Simulation summary

compound	space group	method	result
Sc4CTe2S	P2/m	DFT (r2SCAN)	principal EFG component Vzz at the C site -0.42 ×10²¹ V/m²; C quadrupolar asymmetry parameter ηQ 0.14; principal EFG component Vzz at the S site -1.66 ×10²¹ V/m²; S quadrupolar asymmetry parameter ηQ 0.92; S quadrupolar coupling magnitude 2.79 MHz; highest pure quadrupole resonance frequency of sulfur 1.58 MHz
La2Cu3AuGa4	P-4m2	DFT (r2SCAN)	principal EFG component Vzz at the La site 4.45 ×10²¹ V/m²; La quadrupolar asymmetry parameter ηQ 0.08; La quadrupolar coupling magnitude 22.2 MHz; highest pure quadrupole resonance frequency of lanthanum 4.75 MHz
CsPaH2F8	P-3	DFT (r2SCAN)	principal EFG component Vzz at the Cs site 5.42 ×10²¹ V/m²; Cs quadrupolar asymmetry parameter ηQ 0.00; Cs quadrupolar coupling magnitude 0.450 MHz; highest pure quadrupole resonance frequency of cesium 0.096 MHz; principal EFG component Vzz at the Pa site -29.3 ×10²¹ V/m²; Pa quadrupolar asymmetry parameter ηQ 0.00
Sc3Pd4In4	Immm	DFT (r2SCAN)	principal EFG component Vzz at the In site -11.2 ×10²¹ V/m²; In quadrupolar asymmetry parameter ηQ 0.65; In quadrupolar coupling magnitude 209 MHz; highest pure quadrupole resonance frequency of indium 33.6 MHz